| compound | symmetry | system | method | remark | effective mass of electrons [m₀] |
|---|---|---|---|---|---|
| Zn₅Mg₂O₇ | R3m | - | vdW-DF-cx | - | 0.21 |
| Pb₄SSeTe₂ | Pmm2 | (001) biaxial strain, ε = +1.6% | r2SCAN | doubtful: the result may have an error that comes from the set-up or the analysis | 0.18 |
| V2Mo2O11 | R-3m | - | PBE+D3(BJ) | - | 0.65 |
| Sc₃InO₆ | Cm | - | PBE | - | 0.61 |
| 1T-hafnium disulfide | - | +3.38% shear, axes [11̄00] and [0001] | LDA | doubtful | 0.51 |
| Ta₂SrBa₃O₉ | P3̄m1 | (112̄0) biaxial strain, ε = -2% | PBEsol | - | 0.65 |
| ScSbO₄ | Cmmm | +5.4% shear, axes [001] and [010] | WC | - | 0.33 |
| Sn₃ZrS₈ | R3̄m | - | RPBE | - | 0.19 |